compound  space group  case  functional  remark  typical Co–Co NN distance [Å]  typical separation of Co from its nearest Si neighbour [Å]  typical Si–Si NN distance [Å]
cubic cobalt disilicide  Fm-3m, cubic  randomly distributed Si vacancies, starting from ferromagnetic order, with defects on 18% of silicon positions, or 12.1 out of 100 sites in the crystal  DFT-PBEsol  the lattice partly rebuilt itself on relaxing; a cell changed shape, which a film might not allow; not fully relaxed  2.76  2.23  2.48